Computed values

At the ωB97X-D3(BJ) level, gaseous Pd(CO)4⁺ (doublet, cation of: tetracarbonylpalladium) shows a Hirshfeld charge of the palladium atom of 0.58 e, a Hirshfeld charge per carbonyl ligand of 0.10 e, a net Hirshfeld spin population at the Pd site of 0.70 and a Hirshfeld spin per CO of 0.08.